{"compound": "AcZr2N3", "space_group": "P63mc", "method": "r2SCAN", "E_form [eV per atom]": -1.61}
{"compound": "ZnPo", "space_group": "P6_3mc", "method": "r2SCAN+rVV10", "calculated energy band gap [eV]": 0.19}
{"compound": "ScTaW2C4", "space_group": "P6_3mc", "method": "PBEsol", "modulus of rigidity (G) [GPa]": 215, "Young modulus [GPa]": 526}
{"compound": "Hf2Sb", "space_group": "I4/mmm", "system": "(112) facet", "method": "r2SCAN", "surface energy σ [J m⁻²]": 1.33}